Computed values

Q: What does optB88-vdW give for a (010)-oriented orthorhombic ZrNbZn2 surface [Amm2] (7.9 Å film) (remark: doubtful: it includes the strain energy of another functional's geometry)?
A: The surface formation energy is 1.92 J/m2.

Q: What does SCAN give for gold replacing cobalt (Au_Co) in full-Heusler FeCo2Ge (1 in 16) (remark: doubtful: it includes the strain energy of another functional's geometry)?
A: The ΔE_sub is 2.08 eV.

Q: What does DFT (PBEsol) give for the (11-20) surface of wurtzite GaAs [P63mc] (6.0 Å film)?
A: The computed VBM–CBM gap is 0.82 eV.
Experiment gives bulk GaAs (phase not stated) a band gap of 1.43 eV (E0 gap).

Q: What does rSCAN give for orthorhombic CuInHfO4 [Imma]?
A: The hole conductivity effective mass (directional harmonic mean) is 2.069 m_e.

Q: What does SevenNet-l3i5 (machine-learned potential) give for a neutral vacant aluminum site (Va_Al) in orthorhombic LuYAl2O6 [Imm2] (40-atom cell, from the pure elements)?
A: The defect formation enthalpy ΔHf is 11.54 eV.

Task: estimate the BLYP result for a neutral Sn vacancy in GeSi2C2Sn [I-4m2] (30-atom cell, from the pure elements) (remark: doubtful: it includes the strain energy of another functional's geometry).
Answer: defect formation enthalpy ΔHf 1.84 eV

Q: What does PBE+D3(BJ) give for a freestanding sheet of trigonal platinum disulphide [P-3m1] (2 layers)?
A: The nearest-neighbor distance averaged over all atoms is 2.388 angstrom, the separation of the outermost nuclei along the surface normal is 7.259 angstrom and the mean interlayer d-spacing is 4.797 angstrom.

Task: estimate the DFT (PBE) result for germanium replacing boron (Ge_B) (next to 6 B) in rhombohedral boron subarsenide [R-3m] (1 in 24).
Answer: ΔE_sub 3.02 eV

Task: estimate the LAK result for a freestanding sheet of orthorhombic boron nitride [Fmm2] (3 layers).
Answer: valence band maximum below the vacuum level 5.95 eV

Task: estimate the r2SCAN+D3(BJ) result for monoclinic BiSb3Se2Te4 [Pm] (remark: doubtful: it includes the strain energy of another functional's geometry).
Answer: formation energy -0.20 eV/atom

Task: estimate the hybrid DFT (HSE06) result for a neutral vacant aluminum site (Va_Al) (site 2 of 5) in trigonal GaAl5P3As3 [P3m1] (48-atom cell) (remark: doubtful: the moment doesn't fit the electron count, so bands are partly filled on this k-mesh).
Answer: computed max. energy gap near EF 0.517 eV, computed energy gap between occupied and unoccupied states 0.000 eV, total spin magnetic moment of the cell 1.999 μB and maximum atom-resolved spin moment 0.232 μB

Q: What does HSE06@PBE give for 1T-stannic selenide [P-3m1]?
A: The computed VBM–CBM gap is 0.92 eV.
As measured, SnSe2 (P-3m1) has a band gap of 1.0 eV (n-type).

Q: What does DFT (PBEsol) give for a (100)-oriented orthorhombic MgSc2V2Cd surface [Cmmm] (3.8 Å film)?
A: The nearest-neighbor distance averaged over all atoms is 2.484 angstrom, the film thickness (nucleus to nucleus) is 2.524 angstrom and the shortest nearest-neighbor distance is 1.862 angstrom.

Q: What does DFT (r2SCAN) give for a (010)-oriented monoclinic In2GaAlP4 surface [Cm] (10.0 Å film)?
A: The surface formation energy is 0.81 J/m2.

Task: estimate the PBE+D3(BJ) result for a freestanding sheet of δ-gallium monoselenide [P6_3mc] (1 layer).
Answer: electron affinity χ 3.80 eV
Measurements on GaSe (phase not stated) find an electron affinity of 3.35 eV.

Task: estimate the DFT-LDA result for a freestanding sheet of monoclinic HfSSe [C2/m] (2 layers).
Answer: valence band maximum below the vacuum level 5.87 eV

Task: estimate the DFT (PBE) result for B substituting for C in SiC [I-4m2] (under +0.5% of biaxial strain in the (001) plane, 6.25% B).
Answer: lattice parameter along the a axis 3.112 angstrom, length of lattice vector c 4.411 angstrom, average nearest-neighbor distance at the 4-coordinate dopant site 1.951 angstrom and per-atom volume change ΔV/V0 0.794 %

Task: estimate the DFT (r2SCAN) result for monoclinic InGa3N4 [Cm].
Answer: atomic volume 12.4 Å³ per atom

Task: estimate the DFT-LDA result for litharge (plumbous oxide).
Answer: G_Hill 18.99 GPa, Young's modulus (Voigt–Reuss–Hill average) 48.81 GPa, stiffness matrix element C11 86.58 GPa, stiffness matrix element C12 79.72 GPa, stiffness matrix element C13 19.23 GPa and stiffness matrix element C33 28.11 GPa

Q: What does DFT (PBE) give for nitrogen replacing oxygen (N_O) in rhombohedral RbLaO2 [R-3m] (1 in 14)?
A: The total spin magnetic moment of the cell is 1 μB.

Task: estimate the DFT (PBEsol) result for a (100)-oriented monoclinic Ni2Cu3 surface [C2/m] (3.6 Å film).
Answer: surface formation energy 2.22 J/m2

Q: What does DFT-LDA give for cubic Fe4HfMnO8 [F-43m] (remark: not the ground state)?
A: The DOS near EF (about ±0.4 eV) is 0.844 states/eV per atom, the spin polarization around the Fermi energy is -29.73 % and the maximum atom-resolved spin moment is 3.787 μB.

Task: estimate the PBE+D3(BJ) result for a neutral S vacancy in ZrSSe [P3m1] (27-atom cell, from the pure elements).
Answer: defect formation enthalpy ΔHf 3.61 eV

Q: What does DFT (PBE) give for a (11-20)-oriented trigonal YAlN2 surface [P3m1] (3.5 Å film) (remark: doubtful: it includes the strain energy of another functional's geometry)?
A: The surface formation energy is 0.84 J/m2.